tetragonal Y2IrPt3Al4 [P-4m2], Ga dopant on an Al site (Ga_Al) (site 1 of 3), 1 out of 16 by HSE12 => near-Fermi-level density of states (DOS, window half-width ≈ 0.4 eV) 0.420 states/eV per atom